First-principles data

Compound & Space group & System & Theory & Result \\
\hline
Y5GeTe4 & - & (001) thin film, ~9 Å thick, outermost Y replaced by Lu & PBEsol & mean distance to the nearest neighbour 2.866 Å; height between the outermost atoms 6.361 Å; distance from a replaced site to the nearest atom of the rest of the film 2.657 Å \\
MgZn3S3Se(11-20) & P3m1 & 9.7 Å thick film & HSE06 & mean distance to the nearest neighbour 2.333 Å; distance between the film's outermost nuclei 8.384 Å; shortest distance between two atoms 2.249 Å \\